tetragonal Ag2CuSbTe4 (I-42m), element: Te; r²SCAN+rVV10, harmonic; root-mean-square displacement of Te along one axis at 298 K by r2SCAN 0.145 Å
orthorhombic NiPd2Te2 (Ibam); r²SCAN, harmonic; root-mean-square displacement of Te along one axis at 298 K by r2SCAN 0.0918 Å